{"formula": "La6SbP2Se3", "sg": "C2/m", "case": "(11-2) surface, ending in La6SbP2Se3 over La6SbP2Se3", "xc": "r2SCAN+rVV10", "outward relaxation of surface P atoms relative to the slab center [Å]": -0.08, "outward relaxation of surface Sb atoms relative to the slab center [Å]": 0.34}
{"formula": "Ru2Si", "sg": "C2/m", "case": "(100) surface, ending in Ru over Si", "xc": "r²SCAN", "outward relaxation of surface Ru atoms relative to the slab center [Å]": -0.15}
{"formula": "Cr2TeO6", "sg": "P42/mnm", "case": "(001) surface, ending in CrO2 over TeO2", "xc": "r2SCAN+U", "outward relaxation of surface O atoms relative to the slab center [Å]": -0.02, "outward relaxation of surface Cr atoms relative to the slab center [Å]": -0.20}
{"formula": "titanite-type CaGe2O5(1 0 -1) slab", "sg": "C2/c", "case": "terminated by a half-occupied layer of GeO2 over O", "xc": "r²SCAN", "outward relaxation of surface Ge atoms relative to the slab center [Å]": -0.42}
{"formula": "B4 Mn1(1 0 1) slab", "sg": "Pnnm", "case": "terminated by B over B and Mn", "xc": "r²SCAN", "outward relaxation of surface B atoms relative to the slab center [Å]": -0.09}
{"formula": "Magnéli phase Ti5O9(1 2 1) slab", "case": "terminated by a half-occupied layer of O over a half-occupied layer of O and O", "xc": "r²SCAN", "outward relaxation of surface O atoms relative to the slab center [Å]": -0.16}
{"formula": "FeB-type LaSi(1 0 0) slab", "sg": "Pnma", "case": "terminated by La over Si", "xc": "r²SCAN", "outward relaxation of surface La atoms relative to the slab center [Å]": -0.15}
{"formula": "ScIr2Ga", "sg": "P4/mmm", "case": "(111) surface, ending in ScIr2Ga over ScIr2Ga", "xc": "r²SCAN", "outward relaxation of surface Sc atoms relative to the slab center [Å]": 0.14, "outward relaxation of surface Ga atoms relative to the slab center [Å]": 0.02, "outward relaxation of surface Ir atoms relative to the slab center [Å]": -0.13}
{"formula": "Bi1 K1 O2(1 1 -1) slab", "sg": "C2/c", "case": "terminated by K over O", "xc": "r²SCAN", "outward relaxation of surface K atoms relative to the slab center [Å]": -0.13}
{"formula": "Ba1 F6 Zn2(11-20) slab", "sg": "P-31m", "case": "terminated by 2 F over F", "xc": "r²SCAN", "outward relaxation of surface F atoms relative to the slab center [Å]": -0.15}
{"formula": "P2 Pd1(1 1 0) slab", "sg": "C2/c", "case": "terminated by a half-occupied layer of Pd over P", "xc": "r²SCAN", "outward relaxation of surface Pd atoms relative to the slab center [Å]": -0.31}
{"formula": "Ir1 O5 V1(1 1 0) slab", "sg": "C2/c", "case": "terminated by a half-occupied layer of O over V, O, a half-occupied layer of O and O", "xc": "r²SCAN", "outward relaxation of surface O atoms relative to the slab center [Å]": 0.03}
{"formula": "In11 Sr3(0 1 1) slab", "sg": "Immm", "case": "terminated by a half-occupied layer of In over In and Sr", "xc": "r²SCAN", "outward relaxation of surface In atoms relative to the slab center [Å]": -0.21}
{"formula": "N10 Si7 Sr1(0 1 0) slab", "sg": "Pc", "case": "terminated by N over Sr, 2 Si and 2 N", "xc": "r²SCAN", "outward relaxation of surface N atoms relative to the slab center [Å]": -0.02}
{"formula": "Ca5 Rh2(1 0 0) slab", "sg": "C2/c", "case": "terminated by Ca over Rh", "xc": "r²SCAN", "outward relaxation of surface Ca atoms relative to the slab center [Å]": -0.06}
{"formula": "Mg8 Pd1 Rh2(1 1 2) slab", "sg": "C2/m", "case": "terminated by Mg over Mg6Rh2Pd", "xc": "r²SCAN", "outward relaxation of surface Mg atoms relative to the slab center [Å]": -0.18}